Simulation summary

With r2SCAN, we obtain for Hf2Zr3NbN6 in P4mm an electronic DOS in a window of about ±0.4 eV centered on the Fermi energy of 0.330 states/eV per atom. Calculations on the (110) surface of Sc2Au3Ag in P4mm (5.0 Å film) with PBEsol yield an electronic DOS in a window of about ±0.2 eV centered on the Fermi energy of 0.853 states/eV per atom. Calculations on substitutional Au on the Ge site in tetragonal GeS2 in I-42d, No. 122 (1/10 substitution) with PBEsol yield an energy of substitution of 3.07 eV. Calculations on CrFe2Pt9 in P4/mmm with r2SCAN yield an atomic volume of 14.8 Å³ per atom. With PBEsol+U, we obtain for Mo substituting for Bi in BaLaNiBiO6 in Cm (1 in 4) (remark: doubtful: the moment doesn't fit the electron count, so bands are partly filled on this k-mesh) a net μ_spin per cell of 7.132 μB and a maximum site-projected spin moment of 1.689 μB. With HSE06, we obtain for the (110) face of tetragonal PuIn in P4/mmm, No. 123 (slab thickness = 8.8 Å) a calculated band-gap energy of 0.00 eV. With LDA, we obtain for In substituting for Al (4-fold site) in Sr2Pt4CuAl3 in P-4m2 (1 in 12) (remark: doubtful: it includes the strain energy of another functional's geometry) an energy of substitution of 0.68 eV. With r2SCAN, we obtain for Hf3Sn5B4N4 in Cm (remark: doubtful: it includes the strain energy of another functional's geometry) a formation energy of -0.18 eV/atom. Calculations on substitutional Co on the Au site in hexagonal NbAu2 in P6/mmm, No. 191 (1/18 substitution) with HSE06 (remark: doubtful) yield an energy of substitution of 1.06 eV. Calculations on monoclinic Hf2TiNbSi8 in Pm, No. 6 with rev-vdW-DF2 yield an electronic DOS in a window of about ±0.4 eV centered on the Fermi energy of 0.364 states/eV per atom. With HISS, we obtain for orthorhombic La7NdRh2Ag6 in Fmm2, No. 42 a total magnetic moment per atom of 0.07 μ_B/atom. Calculations on substitutional Cl on the O site (3-fold site) in a sheet of MnTeMoO6 (1/24 substitution) with HSE06 (remark: not the ground state; doubtful) yield an ionisation energy of 6.21 eV.